Computed values

Task: estimate the HSE06 result for potassium sodium copper fluoride (K₃NaCu₂F₉) (space group P-3m1, #164).
Answer: calculated band gap 1.02 eV

Q: What does r2SCAN+rVV10 give for C₁₁H₁₁BF₂O₃S (space group P-1, #2)?
A: The electron mass (at 18° from [1−10]) is 2.1 m_e, the electron mass (at 12° from [111]) is 6.5 m_e and the electron mass (at 16° from [10−1]) is 14 m_e.